Calculated properties

Calculations on Hf_Zn with added H near the a-Al₂O₃/a-InGaZn₄O₇ interface (within non-crystalline InGaZn₄O₇, 2.3 Å from interface no. 1) with HISS (remark: one site in one model; a metastable level in HSE06; the glass itself may hold the carrier; the same calculation in HSE06 missed its lab check) yield a +3/+2 CTL referenced to the VBM of amorphous InGaZn₄O₇ of 3.21 eV. With r2SCAN, we obtain for an O vacancy near the interface of amorphous HfO2 on amorphous InGaZn4O7 (6.7 Å into the amorphous InGaZn4O7 from interface 1) (remark: one site in one model; one charge is only metastable; the glass itself may hold the carrier; a lower structure may be missing; the same calculation in HSE06 missed its lab check) a +2/0 CTL referenced to the VBM of amorphous InGaZn₄O₇ of 2.00 eV.